Calculated properties

Calculations on Fe on Ga's site next to Sc on Ga's site in wurtzite GaN (P63mc) (charge 0, spin 5/2, about C1 symmetry, nucleus: Ga with 4 N at 1.93 to 1.96 Å, 3.24 Å from the atom with the most spin) with r²SCAN on HSE06 geometries (remark: the isotropic part lacks core polarization; in a test radical the isotropic part was over 25% off the all-electron value) yield an isotropic hf interaction constant a of ⁶⁹Ga of 8.84 MHz and a ⁶⁹Ga anisotropic hyperfine parameter b (A∥ = a + 2b) of 1.05 MHz. Calculations on an O vacancy near the amorphous Al2O3/β-Ga2O3(-201) interface (a-Al2O3 side of interface 2, d = 0.7 Å) with TASK (remark: one site in one model; a metastable level in HSE06; the same calculation in HSE06 missed its lab check) yield a charge transition level (CTL) +1/0 with the β-Ga2O3 VBM set to zero of 3.10 eV. Calculations on the reaction PH2* + H* → PH* + H2(g) (elimination from an adsorbed fragment; the group's H leaves with the other site's H) at the two atoms of one dimer (Ge-PH2 and Ge-H) on otherwise H-passivated Ge(001)-2×1 surface (cell cross-section 2.56 nm² parallel to the surface) with HSE06-D3(BJ)//r²SCAN+rVV10 (remark: not checked against measurements) yield a reaction energy to the separated products at the best site found of 1.16 eV. Calculations on interstitial H near the HfO2/Ga-terminated GaAs(001) interface (2.5 Å into the GaAs from interface 2, the lower cation-terminated (001) face of GaAs against HfO2, bonded to 1 As at charge +1, bonded to 1 Ga at charge -1, Fermi level at the VBM of GaAs, against H2 molecules) with HSE06 (remark: one site in one model; not checked against measurements) yield a formation energy, charge state +1 of 0.59 eV, a formation energy, charge state 0 of 1.79 eV and a formation energy, charge state -1 of 2.04 eV. Calculations on the (100) surface of α-PbO2-type (Pbcn) GeO2 (bare, lowest termination found) with r²SCAN+rVV10 (remark: not checked against measurements) yield a γ_surf of 2.10 J m⁻². With PBEsol, we obtain for B segregated to the coincidence interface between Mo(110) and TiN(001) (Γ = 1/0.84 atoms/nm², 12:10 interface supercell, twisted by 26.2°, TiN lattice strained -1.9% and -4.1%) (remark: the same calculation in r2SCAN missed its lab check; an idealized interface, with no sites tried inside the TiN; the fracture surfaces are metastable) a Rice-Wang change in work of separation per solute atom, solute on the TiN fracture surface (negative if embrittling) of 4.34 eV. Calculations on HCOOH(ads) → CHOH(ads) + O(ads) on Mo(110) at a CO precoverage of 10.7 nm⁻² (1.12 nm² of surface per periodic cell) with harmonic transition-state theory on rev-vdW-DF2 (remark: this method missed its lab check on clean surfaces' barriers) yield a log₁₀ of the forward rate constant kf (s⁻¹) at 200 °C of 5.2, a log₁₀ of the forward rate constant kf (s⁻¹) at 300 °C of 6.5, a log₁₀ of the forward rate constant kf (s⁻¹) at 400 °C of 7.4 and a log10(k_rev/s⁻¹) at 300 °C, per site at unit coverages of 1.0. Calculations on In on Al's site in alpha-Al2O3 (R-3c) (net spin 1 μB at charge +1 and 0 μB at charge 0) with r2SCAN (remark: one charge would lose its carrier to a band; depends on the cell's size; such energies were too low in their lab check) yield a vertical emission energy for radiative electron capture at charge state +1 of 6.78 eV and a vertical excitation energy from the VBM to the defect level, initial charge state +1 of 0.37 eV. With G0W0@ωB97X-D3(BJ)//ωB97X-D3(BJ), we obtain for gaseous Mo(EtCp)(NO) (name: (ethylcyclopentadienyl)(nitrosyl)molybdenum) (remark: not checked against measurements; a ground state's spin is unsure) a binding energy of occupied level 1 counted down from the HOMO, degenerate levels counted once of 6.5 eV, a binding energy of occupied level 2 counted down from the HOMO, degenerate levels counted once of 7.2 eV, a binding energy of occupied level 3 counted down from the HOMO, degenerate levels counted once of 7.6 eV, a binding energy of occupied level 4 counted down from the HOMO, degenerate levels counted once of 7.7 eV, a binding energy of occupied level 5 counted down from the HOMO, degenerate levels counted once of 7.9 eV and a binding energy of occupied level 6 counted down from the HOMO, degenerate levels counted once of 9.2 eV. With rev-vdW-DF2, we obtain for CH3OH* dissociation to CH3O* + H* on O/Ir(111) with 9.7 O atoms/nm² (1.03 nm² of surface per periodic cell) (remark: the barrier may be too high, as the path starts above the reactants' lowest state; the layer rearranges into a higher form than its reference, and a lower one may exist; the search may have missed a lower arrangement of the layer) a stretched O-H bond length in the TS geometry (bond breaking) of 1.61 Å, a magnitude of the imaginary frequency at the transition state in the rigid-slab approximation of 290 1/cm, a q_ads(TS), net Bader charge of -0.15 e and a ZPE difference between transition state and initial state of -0.18 eV. Calculations on the ligand transfer F* + In(CH3)3 → CH3* + InF(CH3)2, which hands CH3 to a top Li atom (originally bonded to 5 F) on LiF(100) (1.18 nm² cell) with RPBE//r²SCAN+rVV10 (remark: not checked against measurements) yield a binding energy of the reactant on the surface before reaction (negative if bound) of 0.24 eV. With r²SCAN+rVV10, we obtain for a shorted capacitor of tetragonal (P4mm) PbTiO3 (001) between Ru-ended RuAl(001) electrodes (16 cation planes thick, ending in TiO2 below and PbO above, CsCl-type RuAl strained to fit the film, abrupt single-domain model, polarized away from the top interface, at the interface that the polarization points away from) (remark: not checked against measurements; the electrode is strained by up to 8.0%) an interface distance d from the film's terminal cations to the electrode's first atomic layer of 2.54 Å, a buckling of the first electrode layer of 0.40 Å, a QTAIM charge per unit area on the closer half of the electrode of 1.67 e/nm², an average atoms-in-molecules (AIM) charge q(O) of the film's outermost oxygen of -1.08 e and a max. height of film O above the film's terminating cation layer of 0.47 Å.